DFT results

Si–N bond-breaking reaction between HF2⁻ and a cluster mimicking silicon nitride (Si(NH2)2F-NHSiH3) under aqueous conditions, 1 M etchant, 3 more waters treated explicitly, associative channel
functional: DLPNO-CCSD(T)/CBS//B3LYP-D4 plus ωB97M-V/SMD solvation
remark: this method missed its lab check; the change with temperature is unreliable; probably overstates the barrier, as another protonated group would leave first; another path, with a much lower barrier, may be taken instead; ωB97M-V's Si-N barriers are far below those from measured etch rates
log10 of the Eyring rate constant per bond (s⁻¹) at 80 °C and 1 M etchant: 3.9

Si(100)-(2×1) surface with every surface dimer terminated by one Cl per atom, etch step (*Si)2SiCl2 → the surface without it + SiCl2(g) (SiCl2 leaving; once the site has reacted with 1 HCl), 1.18 nm² surface cell
functional: r2SCAN+rVV10
remark: this method missed its lab check on desorption; includes the strain of a crowded layer
ΔE_rxn (to separated products): 2.86 eV
desorption energy (E_des) of the gas-phase product: 0.59 eV

atomic fluorine occupying a subsurface interstice of the stepped Mo(321) facet, 1.8 F nm⁻², minimum-energy subsurface site no deeper than 2.15 Å
functional: r2SCAN+rVV10 on rescaled rev-vdW-DF2 geometries
remark: the same calculation in rev-vdW-DF2 missed its lab check on pure metals; a host atom moved far off its site
energy of absorption per F atom from HF gas, releasing ½ H2 gas (negative for exothermic uptake): 3.42 eV
relative energy (on-surface fluorine taken as zero): 5.60 eV

the C11b MoSi2(110) / 7.1 B atoms per nm² / C11b MoSi2(110) junction, listed from the bottom up, close-packed rows parallel
functional: PBEsol + Landauer transport
remark: the same calculation in r2SCAN missed its lab check on sharp joins of pure metals; an idealized interface; sensitive to the cell, as the crystal has few channels; a lower structure may exist
specific resistance: 3.04 fΩ m²
mean electron reflection probability: 26.9 %
conductance per area from the Landauer formula: 0.08865 ×10¹⁵ S/m²

Si3Ge (P-4m2) with Bi on 6.25% of the Ge sites (7.5×10²⁰ cm⁻³), ordered alloy, periodic array of neutral dopants, at the undoped r2SCAN lattice, no spin-orbit coupling
functional: HSE06 on r2SCAN geometries
remark: not checked against measurements; the sampled k-points may miss some valleys
E_F − E_C (undoped host with the same number of electrons in jellium): 0.409 eV

Pca2₁ HfO2 with Mg on 6.25% and Ta on 12.5% of the cation sites, at zero stress, single quasirandom Hf26Ta4Mg2O64 supercell without domain walls, tensor axes: 1 long axis, 3 along P (P = 0 in fluorite)
functional: HSE
remark: not checked against measurements
piezoelectric coefficient d33: -1.9 pm/V
piezoelectric coefficient d31: -7.0 pm/V
piezoelectric coefficient d32: -1.2 pm/V
piezoelectric coefficient d15: -5.0 pm/V
piezoelectric coefficient d24: 5.4 pm/V
effective piezoelectric coefficient d33,f of a clamped film along c: -3.70 pm/V

polar orthorhombic (Pca21) HfO2, clamped to the polar phase's (101) plane at -1% biaxial strain, in its own lowest orientation
functional: r²SCAN
remark: not checked against measurements
smallest of the three pseudocubic lattice parameters: 4.980 Å
b_pc (a_pc ≤ b_pc ≤ c_pc): 5.056 Å
max(a_pc, b_pc, c_pc): 5.244 Å

L21 ScNi2Ga
functional: GGA-PBEsol
remark: not checked against measurements
G/A (ballistic) across (001): 0.765 ×10¹⁵ S/m²
G/A (ballistic) across (110): 0.873 ×10¹⁵ S/m²
G/A (ballistic) across (111): 0.944 ×10¹⁵ S/m²
ballistic conductance per area, mean over all planes: 0.868 ×10¹⁵ S/m²